Simulation summary

o-hafnia in Pca21, titanium-on-hafnium substitution, total magnetic moment 1 μB for q = -1 and 2 μB for q = -2 by HISS (remark: such values missed their lab check) => Franck–Condon relaxation energy in charge state -1 after a vertical transition from charge state -2 1.08 eV, Huang–Rhys factor S for relaxation in charge state -1 from the geometry of charge state -2 18, effective phonon energy at charge -1, -1/-2 configuration coordinate 56 meV, Franck–Condon relaxation energy in charge state -2 after a vertical transition from charge state -1 1.04 eV, Huang–Rhys factor S for relaxation in charge state -2 from the geometry of charge state -1 18, effective phonon energy at charge -2, -1/-2 configuration coordinate 53 meV